* clean (10-10) surface of GaN, Si atom (bonded to 3 Cl and Si) of intact adsorbed Si2Cl6, coverage 1.01 × 10¹⁴ cm⁻²: r²SCAN+rVV10 (remark: partly dissociated, with a bond stretched by over 18%; at best metastable, as a reacted form is lower) shortest bond length Si-Cl 2.03 Å, longest bond length Si-Cl 2.13 Å, bond length Si-Si 2.39 Å, height above the adsorbate-free surface's top heavy atom 2.8 Å
* ZrO2(-111) (monoclinic, hydroxylated, bridging OH at 4.5 nm⁻²), Si atom (bonded to 2 Cl and Si, and to 2 O of the surface) of intact adsorbed Si2Cl6, coverage 0.75 × 10¹⁴ cm⁻²: r²SCAN+rVV10 (remark: partly dissociated, with a bond stretched by over 18%; a bond of the surface opens) shortest bond length Si-Cl 2.21 Å, longest bond length Si-Cl 2.25 Å, bond length Si-Si 2.39 Å, shortest bond length Si-O (to the surface) 1.73 Å, longest bond length Si-O (to the surface) 1.76 Å, height above the adsorbate-free surface's top heavy atom 1.1 Å
* β-Si3N4 (0001) facet functionalized with OH at 6.0/nm² and NH at 6.0/nm², Si atom (bonded to 3 Cl and Si) of intact adsorbed Si2Cl6, coverage 0.67 × 10¹⁴ cm⁻²: r²SCAN+rVV10 (remark: the surface is metastable, as it has a lower form; partly dissociated, with a bond stretched by over 18%; a bond of the surface opens) shortest bond length Si-Cl 2.03 Å, longest bond length Si-Cl 2.05 Å, bond length Si-Si 2.36 Å, height above the adsorbate-free surface's top heavy atom 3.0 Å